DFT results

Compound; Functional; Remark; Thermodynamic energy threshold E_thr at 0 K [eV]
reaction BCl(NH₂)(g) + e⁻ → B(NH₂)⁺(g) + Cl⁻(g) + e⁻; r2SCAN-D4//ωB97X-D3(BJ); not checked against measurements; 9.21
reaction WClBr₂(g) + e⁻ → WClBr⁺(g) + Br⁻(g) + e⁻; PBE0-D3(BJ)//ωB97X-D3(BJ); not checked against measurements; 8.49
gas-phase dissociative ionization e⁻ + Ru(allyl)I → RuI + allyl⁺ + 2 e⁻; ωB97M-V//ωB97X-D3(BJ); "not checked against measurements; unsure, as CCSD(T) disagrees"; 10.95
gas-phase dissociative electron attachment e⁻ + Zr(OEt)4 → Zr(OEt)3⁻ + OEt; B2GP-PLYP-D3(BJ)//ωB97X-D3(BJ); "not checked against measurements; a structure keeps a stray imaginary mode"; 4.63
reaction MnH(CO)₂(g) + e⁻ → MnH(CO)⁺(g) + CO(g) + 2e⁻; CCSD(T)//ωB97X-D3(BJ); "not checked against measurements; a ground state's spin is unsure"; 7.18
the gas-phase dissociative electron attachment e⁻ + TaCl2Br → TaClBr + Cl⁻; r2SCAN-D4//ωB97X-D3(BJ); "not checked against measurements; a ground state's spin is unsure"; 1.24
gas-phase dissociative electron attachment e⁻ + Ti(CH2SiMe3)Cl3 → TiCl3 + CH2SiMe3⁻; r2SCAN-D4//ωB97X-D3(BJ); not checked against measurements; 1.78
the gas-phase ion-pair formation e⁻ + RuClBr3 → RuClBr2⁺ + Br⁻ + e⁻; B2GP-PLYP-D3(BJ)//ωB97X-D3(BJ); "not checked against measurements; a ground state's spin is unsure"; 8.04